Q: What does DFT-r2SCAN give for a Ga atom (bonded to 5 O; 3.96 Å from the defect) at an O vacancy holding one H (charge -1; as H on metal; the missing O was bonded to 1 In, 1 Ga and 2 Zn; nearest metals Ga at 1.7 Å, Zn at 1.9 Å, In at 2.4 Å, Zn at 2.5 Å and Ga at 3.5 Å) in a-InGaZnO₄ (cooling rate 3 K/ps) (remark: not checked against measurements; a learned potential made the glass; it may ionize in a larger cell; metals trap two of the electrons, and in HSE06 such forms are almost never as stable as charge +1; without the cell's charged background, about 0.2 eV higher per unit of positive charge; with the core hole its sign may differ)?
A: The Ga 1s binding energy shift without final-state effects, relative to the Ga average in the defect-free film is -0.62 eV and the initial-state gallium 1s core-electron binding energy minus that of the same atom without the defect is -0.02 eV.